Calculated properties

Calculations on Lu3 Nb1 O7 (Cmcm, no. 63) with r²SCAN (remark: doubtful) yield an effective mass of electrons of 2.14 m_e.

Calculations on Al2 Ga3 P6 Sc1 (C222, no. 21) with TASK yield an effective mass of electrons of 0.44 m_e.

With r²SCAN+rVV10, we obtain for Au1 Cd1 K1 S2 (P2/c, no. 13) an effective mass of electrons of 0.42 m_e.

With r²SCAN, we obtain for Be1 Cd3 S2 Te2 (R3m, no. 160) an effective mass of electrons of 0.15 m_e.

Calculations on a 2D form of nickel dichloride (P63mc, no. 186) (1L) with TASK (remark: doubtful) yield an effective mass of electrons of 2.11 m_e.

With r²SCAN+SOC, we obtain for Ca1 Sn2 Te3 (Immm, no. 71) an effective mass of electrons of 0.12 m_e.

Calculations on K1 Na2 O4 V1 (I-42m, no. 121) with MS0 yield an effective mass of electrons of 2.32 m_e.

With r²SCAN+D3(BJ), we obtain for Hf2 S4 Se2 Zr1 (Cm, no. 8) (remark: doubtful) an effective mass of electrons of 0.59 m_e.

Calculations on Cl1 F5 Pb2 (I4mm, no. 107) with GLLB-SC yield an effective mass of electrons of 0.66 m_e.

Calculations on B1 H3 Na1 (P-1, no. 2) with TM yield an effective mass of electrons of 0.67 m_e.

With GGA-PBEsol, we obtain for ordered Ga0.2Al0.8P0.4Sb0.5As0.1 (C2, no. 5) an effective mass of electrons of 0.17 m_e.

Calculations on In3 O4 V1 (Imm2, no. 44) with vdW-DF-C09 yield an effective mass of electrons of 0.50 m_e.

With r²SCAN, we obtain for Mo2 Se4 Te2 W1 (Cm, no. 8) (remark: doubtful) an effective mass of electrons of 0.61 m_e.

Calculations on TlIn2N3O6 (C2) with r²SCAN yield an effective mass of electrons of 0.95 m_e.

With r²SCAN+rVV10, we obtain for a 2D form of F8 Ge2 Sn1 (C2/m, no. 12) (1L) an effective mass of electrons of 0.70 m_e.

With r²SCAN+rVV10, we obtain for Ag3 Na1 S3 Se1 Zr1 (R3m, no. 160) an effective mass of electrons of 0.33 m_e.